Calculated properties

monoclinic Mn2Fe3 (C2/m, No. 12), (1 0 0)-oriented surface, 5.7 Å thick film / DFT-PBEsol / average nearest-neighbour interatomic distance 2.345 Å / geometric slab thickness excluding atomic radii 4.443 Å / minimum distance between any two atoms 2.313 Å
Ba3SnCl2, (010) thin film, around 10 Å in thickness, indices relative to the ordered structure's axes, outermost Ba exchanged for Sr / DFT-PBEsol / average nearest-neighbour interatomic distance 3.160 Å / thickness d from the bottommost to the topmost atom 6.722 Å / distance from a substituent to the closest unsubstituted atom of the slab 3.063 Å
rhombohedral Ba2N (R-3m, No. 166), (11-20)-oriented surface, 9.9 Å thick film / DFT-PBEsol / average nearest-neighbour interatomic distance 2.531 Å / geometric slab thickness excluding atomic radii 8.243 Å / minimum distance between any two atoms 2.465 Å
monoclinic VCdI4 (C2/m, No. 12), 2D form, 1 monolayer / HSE06+D3 / average nearest-neighbour interatomic distance 2.892 Å / thickness d from the bottommost to the topmost atom 3.361 Å / cell length a 4.184 Å / lattice parameter b 7.281 Å